First-principles data

| Formula | Space group | Case | Functional | Remark | Result |
|---|---|---|---|---|---|
| a-InGaZnO (In:Ga:Zn = 1:2:1) | - | O atom (of a hydroxyl; neighbours Ga at 1.88 Å (which has 4 O), In at 2.11 Å (4 O); H at 1.005 Å; 1.0 Å from the defect) at interstitial H (charge +1; as a hydroxyl; nearest metals Ga at 2.4 Å, Ga at 2.5 Å, In at 2.6 Å, Ga at 2.7 Å and In at 3.0 Å), 1 eV broadening, energies calibrated against the measured ZnO peak | r2SCAN with a full core hole | not checked against measurements; a learned potential made the glass | peak cross-section of the O K-edge absorption (1st of 2 peaks) 1.02 Mb; peak cross-section of the O K-edge absorption (2nd of 2 peaks) 1.46 Mb |
| AlAs (aluminum arsenide) | F-43m, #216 | Al recoil, 4-fold coordinated by As, 144 atoms in the cell, 0 K, knock-on direction ≈3° from [-1-1-1] and 68° from an outward bond vector, As atom 4.2 Å ahead and 2.1 Å off that line, one run with recoil energy 9.09 eV | HSE06 on r2SCAN geometries | not checked against measurements | energy stored in the relaxed damage 5.48 eV |
| otherwise clean Si(111)-2×2 with adatoms | - | reaction Br* + H* → HBr(g) (recombinative desorption) at an adatom and the nearest rest atom (Ge-Br and Ge-H), cell area 1.54 nm² | r2SCAN+rVV10 | not checked against measurements | reaction energy (to the separated products) 1.82 eV |
| otherwise H-covered Si(111) | - | gain peak (mostly the antisymmetric B-H stretch of BH3 bonded to Si) in the infrared difference spectrum (after less before, reacting groups only, field normal to the surface, 20 cm-1 line width) of the step B2H6(g) → BH3* + BH3(g) (at two neighbouring top atoms (bare Si and bare Si)), 1.2 nm² cell | r2SCAN+rVV10 | the product may have lower forms | harmonic wavenumber 2501 cm-1 |
| gas-phase protolysis Rh(EtCp)(cod) + HI → Rh(cod)I + EtCpH | - | EtCpH: 1-ethylcyclopentadiene, cod: 1,5-cyclooctadiene | ωB97M-V//ωB97X-D3(BJ) | - | Eckart tunneling factor at the highest transition state (100 °C) 1; Eckart tunneling factor at the highest transition state (200 °C) 1; Eckart tunneling factor at the highest transition state (300 °C) 1; Eckart tunneling factor at the highest transition state (400 °C) 1 |
| clean (100) facet of TiC | - | ordered monolayer of the phosphonic acid C6H7O3P (R-PO(OH)2 → RPO3H* + ½ H2, R = phenyl), 3.57 molecules/nm², 1 per cell | r2SCAN+rVV10 on rev-vdW-DF2 geometries | this kind of calculation missed its lab check; such changes were mostly too negative | change in work function on coating -0.43 eV |
| SiH(ads) on Rh(100) | - | supercell area of 1.16 nm² | RPBE//rev-vdW-DF2 | lies above a mixture of thinner and denser layers in rev-vdW-DF2 | mean formation energy per adsorbate (2.6 per nm², against SiH4(g) and H2(g)) -2.14 eV |
| amorphous In-Zn oxide (In:Zn = 5:1) | - | O atom (bonded to 4 In at 2.13 to 2.30 Å), defect-free, quenched sample 5 | LAK on r2SCAN geometries | such values missed their lab check; a learned potential made the glass | quadrupole coupling C_Q of ¹⁷O -1.49 MHz |
| pristine (010) facet of β-phase Ga2O3 | - | surface Ga atom (bonded to 5 O, and to O of the adsorbate; 1.6 Å below the adsorbate-free surface's top heavy atom) beside intact adsorbed HCOOH, surface concentration Γ = 0.73 nm⁻² | HSE06 ΔSCF on r2SCAN+rVV10 geometries | its lab check passed, but had no case like this; the surface is metastable, as it has a lower form; at best metastable, as a reacted form is lower; a bond of the surface opens | core-level Ga 2p3/2 binding-energy shift (relative to the substrate's own line) 0.07 eV |
| CH3CH2CHCH2 adsorbed on Ir(100) | - | - | optB88-vdW//rev-vdW-DF2 | the same calculation in rev-vdW-DF2 missed its lab check on binding energies | harmonic free energy of adsorption at 10 Pa (200 °C) -0.44 eV; harmonic free energy of adsorption at 10 Pa (300 °C) -0.16 eV; harmonic free energy of adsorption at 10 Pa (400 °C) 0.11 eV |
| the aqueous cleavage of the Si-O bond of Si(OSiH3)(OH)2-OH (a cluster model of SiO2) by HO2⁻ (keeping its O-O bond) | - | 3 further explicit waters, etchant at 1 mol/L, associative path | ωB97M-V/SMD//B3LYP-D4 | this method missed its lab check | electronic energy of the reactant complex relative to the separated reactants -82.7 kJ/mol; electronic energy of the first transition state relative to the separated reactants (Si-O forms) -52.0 kJ/mol; electronic energy of the intermediate relative to the separated reactants (adduct) -72.9 kJ/mol; electronic energy of the second transition state relative to the separated reactants (Si-O breaks and H transfer) -20.8 kJ/mol; electronic energy of the product complex relative to the separated reactants -59.9 kJ/mol |
| reaction Co(EtCp)* → Co(cyclo[C(CHCH3)CHCHCHCH])* + H* on Co(0001) | - | - | harmonic transition-state theory on r2SCAN+rVV10//rev-vdW-DF2 | the same calculation in rev-vdW-DF2 missed its lab check on barriers; an adsorbate's ring lies on the surface, and has nearly left its metal; the barrier may be too low, as DFT didn't follow the whole path | log10 of the backward rate constant in s⁻¹ (300 °C, per site at unit coverages) 5.1 |